{"formula": "trigonal ZrSn₄S₈Se₂", "sg": "P3m1, trigonal", "case": "+0.5% biaxial strain in the (0001) plane", "xc": "PBE+D3(BJ)", "out-of-plane strain normal to (0001) [%]": -0.402}